DFT results

chlorinated monoclinic HfO2(-111), with 9.2 Cl per nm², ligand transfer Cl* + BBr3 → Br* + BClBr2, which hands Br to a top Hf atom (originally bonded to 4 O and 3 Cl), 1.31 nm² cell / r2SCAN+rVV10 (remark: this method missed its lab check on barriers; a far lower form of the product probably exists; a lower path may exist; includes the strain of a crowded layer) / backward barrier from the adsorbed product state: 1.56 eV